Calculated properties

Formula & Symmetry & Method & Wavenumber of the lowest-lying optical phonon at the Brillouin zone centre (negative if imaginary) [cm⁻¹] \\
\hline
BAlPSb & Pmm2 & PET-OMat-S (machine-learned potential) & 123.5 \\